{"compound": "Cu2ZrO3", "space_group": "#2", "method": "r2SCAN meta-GGA", "volume [Å³/atom]": 13}
{"compound": "Cu2TiO3(SeO3)", "space_group": "#12", "method": "r2SCAN+rVV10", "largest atomic moment [μB]": 0.68, "magnetisation [T]": 0.00, "lead of parallel spins over the best other order [meV per magnetic atom]": -2}
{"compound": "Cs2MgGe4", "space_group": "#44", "method": "r2SCAN meta-GGA", "formation energy [eV/atom]": -0.2}
{"compound": "Sr3Cr2O6", "space_group": "#139", "method": "r2SCAN+U", "volume [Å³/atom]": 14}